When Sr<sub>2</sub>MnRh<sub>3</sub>Sb<sub>4</sub> [P-4m2, #115] is calculated with r2SCAN, the N(E<sub>F</sub>) with SOC is 0.52 per eV per atom.